| Formula | Symmetry | Theory | Remark | Formation energy from the elements [eV per atom] |
|---|---|---|---|---|
| Ti3Co3Ge2Si | P-6 | DFT-LDA | doubtful: it includes the strain energy of another functional's geometry | -0.76 |
| hexagonal TiMoTe4 | P-6m2, no. 187 | DFT-LDA | - | -0.44 |
| MgCd2CuO4 | P3m1 | r2SCAN meta-GGA | doubtful: it includes the strain energy of another functional's geometry | -1.35 |
| orthorhombic K3MgFe2F9 | Cmmm, no. 65 | PBE+U | - | -3.06 |
| rhombohedral Co3PdGeSi3 | R3, no. 146 | DFT-LDA | doubtful: it includes the strain energy of another functional's geometry | -0.50 |
| wurtzite SiGe | - | MS2 | doubtful: it includes the strain energy of another functional's geometry | 0.06 |
| rhombohedral TiFe3O6 | R3, no. 146 | DFT (PBE) | - | -1.72 |
| trigonal WVS2Se2 | P3m1, no. 156 | vdW-DF2 | doubtful: it includes the strain energy of another functional's geometry | -0.64 |
| tetragonal Pb2BiTaO6 | P4/mmm, no. 123 | r2SCAN meta-GGA | - | -1.62 |
| tetragonal YOI | P4/nmm, no. 129 | vdW-DF2 | - | -3.12 |
| tetragonal ScMgBiSb | P4/nmm, no. 129 | DFT (PBE) | - | -0.40 |
| Cu4ScGa3O8 | P-3m1 | DFT (PBE) | - | -1.55 |
| MoSi2C3 | P63mc | DFT (PBE) | doubtful: it includes the strain energy of another functional's geometry | 0.09 |
| trigonal AuInSe2 | P3m1, no. 156 | DFT (PBE) | - | -0.27 |
| In3AlO6 | Cm | MACE-MPA-0 (machine-learned potential) | - | -1.95 |
| RbCaCr4As4 | P4/mmm | DFT (PBE) | - | -0.32 |